compound, space group, theory, result
Sc4RhPdCu2, R-3m, r²SCAN, Im ε_inter at ħω = 0.5 eV 70; Im ε_inter at ħω = 0.75 eV 27; Im ε_inter at ħω = 1 eV 14; Im ε_inter at ħω = 1.25 eV 9.5; Im ε_inter at ħω = 1.5 eV 7.6; Im ε_inter at ħω = 2 eV 6.0
MgIr2B2, Fddd, r²SCAN, Im ε_inter at ħω = 3 eV 9.4; Im ε_inter at ħω = 5 eV 9.7
B2 MnNi, Pm-3m, r²SCAN, Im ε_inter at ħω = 3 eV 10; Im ε_inter at ħω = 5 eV 7.5
LaY₂Rh₉, R3̄m, r²SCAN, Im ε_inter at ħω = 0.5 eV 87; Im ε_inter at ħω = 0.75 eV 68; Im ε_inter at ħω = 1 eV 60; Im ε_inter at ħω = 1.25 eV 50; Im ε_inter at ħω = 1.5 eV 43; Im ε_inter at ħω = 2 eV 28
Y₂Se, Cmcm, r2SCAN+rVV10, Im ε_inter at ħω = 0.5 eV 22; Im ε_inter at ħω = 0.75 eV 15; Im ε_inter at ħω = 1 eV 15; Im ε_inter at ħω = 1.25 eV 11; Im ε_inter at ħω = 1.5 eV 12; Im ε_inter at ħω = 2 eV 10
Mg₇In₃, C2/m, r²SCAN, Im ε_inter at ħω = 3 eV 5.6; Im ε_inter at ħω = 5 eV 1.0
Nb4Ru4Ir, I4/mmm, r²SCAN, Im ε_inter at ħω = 0.5 eV 100; Im ε_inter at ħω = 0.75 eV 60; Im ε_inter at ħω = 1 eV 38; Im ε_inter at ħω = 1.25 eV 39; Im ε_inter at ħω = 1.5 eV 46; Im ε_inter at ħω = 2 eV 32
MgAl, I41/a, r²SCAN, Im ε_inter at ħω = 3 eV 9.8; Im ε_inter at ħω = 5 eV 1.7
ZrNiRhGa, I-4m2, r²SCAN, Im ε_inter at ħω = 3 eV 15; Im ε_inter at ħω = 5 eV 13
Sc₂CuGa₂, C2/m, r²SCAN, Im ε_inter at ħω = 0.5 eV 53; Im ε_inter at ħω = 0.75 eV 52; Im ε_inter at ħω = 1 eV 40; Im ε_inter at ħω = 1.25 eV 31; Im ε_inter at ħω = 1.5 eV 21; Im ε_inter at ħω = 2 eV 13
Rh4SnSb3, Pm, r²SCAN, Im ε_inter at ħω = 0.5 eV 18; Im ε_inter at ħω = 0.75 eV 15; Im ε_inter at ħω = 1 eV 18; Im ε_inter at ħω = 1.25 eV 20; Im ε_inter at ħω = 1.5 eV 22; Im ε_inter at ħω = 2 eV 22
InGeTe₃, P2₁/m, r2SCAN+rVV10, Im ε_inter at ħω = 0.5 eV 19; Im ε_inter at ħω = 0.75 eV 15; Im ε_inter at ħω = 1 eV 15; Im ε_inter at ħω = 1.25 eV 15; Im ε_inter at ħω = 1.5 eV 12; Im ε_inter at ħω = 2 eV 15